First-principles data

| crystal | symmetry | method | net magnetic moment μ [μB/atom] |
|---|---|---|---|
| Na2CeAcSe4 | P2/m | r²SCAN+rVV10 | 0.00 |
| CsCoF4 | I4/mcm | r²SCAN+U | 0.00 |
| MnAl5 | Pmma | DFT (r2SCAN) | 0.00 |
| Sc2V4Si5 | Ibam | DFT (r2SCAN) | 0.00 |
| CeFe2Ge2 | I4/mmm | DFT (r2SCAN) | 1.24 |
| Tl2MnPdBr6 | C2/m | r²SCAN+U+rVV10 | 0.00 |
| Na3MnSc2Se6 | C2/m | DFT (r2SCAN) | 0.33 |
| Fr2EuH4 | I4/mmm | r²SCAN+rVV10 | 0.00 |
| NaHgNpCl6 | P312 | r²SCAN+rVV10 | 0.44 |
| CaCoGeO4 | Pnma | r²SCAN+U | 0.43 |
| La4Pd | I4/m | DFT (r2SCAN) | 0.00 |
| iron borate | Pnma | r²SCAN+U | 0.00 |
| ZrRhZn4 | F-43m | DFT (r2SCAN) | 0.17 |
| InCrSe3 | Pnma | r²SCAN+rVV10 | 0.00 |
| Zr5RuCu4 | P4/mmm | DFT (r2SCAN) | 0.26 |
| CrZn12 | I4/mmm | DFT (r2SCAN) | 0.25 |
| Sc3Co2In4 | P-6 | DFT (r2SCAN) | 0.07 |
| Ba2Cu2USe5 | C2/m | r²SCAN+rVV10 | 0.20 |
| MnOAt2 | C2/m | r²SCAN+U+rVV10 | 1.00 |
| VFe2Ni9 | P4/mmm | DFT (r2SCAN) | 0.00 |
| RhPd2Ag | R-3m | DFT (r2SCAN) | 0.45 |
| Ba8PdGa2 | C2/m | r²SCAN+rVV10 | 0.05 |
| Rb2Pd4U6Se17 | P4/mnc | r²SCAN+rVV10 | 0.41 |
| V7S8 | P-1 | DFT (r2SCAN) | 0.20 |
| Ca2CrHfO6 | P2_1/c | r²SCAN+U | 0.20 |
| Rb2AlTe3O12 | R-3m | DFT (r2SCAN) | 0.06 |
| GdCuI | C2/m | r²SCAN+rVV10 | 0.00 |
| Rb2UI6 | P2_1/c | r²SCAN+U | 0.00 |
| LiTlMoCl6 | C2 | r²SCAN+U+rVV10 | 0.22 |
| YbIr3B2 | P6/mmm | DFT (r2SCAN) | 0.00 |
| EuAgMo2O8 | I-4 | DFT (r2SCAN) | 0.50 |
| YMnInTe3 | P2_1/m | r²SCAN+rVV10 | 0.00 |